Computed values

Crystal & Space group & System & Method & Remark & Result \\
\hline
Na4MgTe2Br2 & I4/mmm & - & DFT-LDA & doubtful & relative permittivity εr (electronic contribution, averaged over directions) 5.022 \\
AsIn3P2 & P3m1 & (11-20) surface, 8.4-Å-thick slab & DFT (PBEsol) & - & E_vac − E_VBM 5.12 eV \\